When TiTcAl₂ (P4/mmm) is calculated with DFT (PBEsol), the formation energy per atom is -0.39 eV atom⁻¹.

We ran DFT (r2SCAN) on PbAlF5 (P2/c) and found that its formation energy per atom is -3.30 eV atom⁻¹.

When ScPSe (Pnma) is calculated with r²SCAN+rVV10, the formation energy per atom is -1.45 eV atom⁻¹.

We ran DFT (r2SCAN) on monoclinic LaPt₂Ge₂ (P2₁/c) and found that its formation energy per atom is -1.04 eV atom⁻¹.